DFT results

According to PBEsol, Si substituting for Ga (next to 1 N) in Ga3N2P (P3m1) (1 in 12) has a D(E) averaged from about 0.4 eV below to about 0.4 eV above E_F of 0.121 states/eV per atom.